First-principles data

Task: estimate the r2SCAN molecular dynamics result for the recoil ejection of Al from the surface of O/Al(110) at a coverage of 1.1 atoms/nm² (outward normal recoil of Al (6 Al-Al, 1 Al-O surface bonds, depth 0.43 Å below the top atom), cell area 0.90 nm², 0 K) (remark: not checked against measurements).
Answer: estimated kinetic energy remaining in the outward motion of Al once free of the surface, given a recoil of 5.551 eV 0.33 eV and estimated kinetic energy remaining in the outward motion of Al once free of the surface, given a recoil of 6.8 eV 1.86 eV